Simulation summary

Crystal  Symmetry  Case  Method  Remark  Result
Fr₃CsH₄O₄  P1, No. 1  -  DFT-HSE06  -  density 5.851 g/cm³; average nearest-neighbour interatomic distance 1.666 Å; a-axis lattice constant 6.400 Å; b-axis length 6.420 Å; unit-cell parameter c 6.421 Å; mean separation ⟨d⟩ between francium and its 11 closest neighbors 3.277 Å
tolovkite (IrSbS)  P213  (001) surface, 9.0 Å film  DFT-PBEsol  -  valence band maximum below the vacuum level 4.92 eV
K5PdO2Br  P4/mmm  neutral Br-on-Pd antisite, 36-atom cell, from the pure elements  DFT (LDA)  doubtful: it includes the strain energy of another functional's geometry  energy of formation -1.30 eV
TiPt₂SSe₅  P3m1, No. 156  antimony incorporated on the sulfur sublattice (Sb_S), 1 of 4 replaced  HSE06+D3(BJ)  -  ΔE_sub 0.48 eV
InGaB₂N₄  I-42m, No. 121  neutral antisite gallium on the boron sublattice (Ga_B), 72-atom cell, μi = μi(pure element)  DFT-r2SCAN  doubtful: the cell isn't fully relaxed  energy of formation -0.50 eV
wolframite-type gallium tantalate  P2/c, No. 13  -  SevenNet-0+D3(BJ) (machine-learned potential)  -  volume per atom 10.8 A^3/atom
MnSbTe  P21/c  (001) surface, 5.9 Å film  DFT-PBEsol  -  density of states within about 0.2 eV of the Fermi energy 0.524 states/eV per atom; spin polarisation in the vicinity of the Fermi level -1.28 %; maximum spin magnetic moment on a single atom 2.918 μB
barium nickel germanide BaNiGe₂  P2₁/m, No. 11  -  DFT (LDA)  -  density of states within about 0.4 eV of the Fermi energy 0.621 states/eV per atom
hafnium telluride Hf₃Te₂  I4/mmm, No. 139  -  r2SCAN+rVV10  -  density of states within about 0.4 eV of the Fermi energy 0.500 states/eV per atom
(11-20)-oriented intermetallic CaCuZnAl surface  R3m, No. 160  film 6.4 angstroms in thickness  r2SCAN+D3(BJ)  -  density of states within about 0.2 eV of the Fermi energy 0.513 states/eV per atom
Ga₇P₂As₂Sb₃  Cm, No. 8  neutral vacancy on the gallium sublattice (V_Ga) (site 6 of 7), 42-atom simulation cell  HISS  doubtful  net spin magnetisation per cell 0.500 μB; maximum spin magnetic moment on a single atom 0.045 μB
delafossite CuInO2  R-3m  Ir substituting for Cu, 1 in 13  DFT-PBEsol  doubtful: the moment doesn't fit the electron count, so bands are partly filled on this k-mesh  net spin magnetisation per cell 2.244 μB; maximum spin magnetic moment on a single atom 1.046 μB